DFT results

With HSE06 on r2SCAN+rVV10 geometries, we obtain for wurtzite GaN with 16.7% Be and 16.7% Ge on the cation sublattice (stress-free, one quasi-random Ga32Be8Ge8N48 cell, uniform polarization reversal through the layered hexagonal structure) (remark: not checked against measurements) a polarization switching barrier of 466.8 meV per formula unit. Calculations on wurtzite AlN with In on 4.17% of the cation sites and La on 4.17% of the cation sites (stress-free, one quasi-random Al44In2La2N48 cell, uniform polarization reversal through the layered hexagonal structure) with HSE06 on r2SCAN+rVV10 geometries (remark: not checked against measurements) yield a polarization switching barrier of 270.5 meV per formula unit.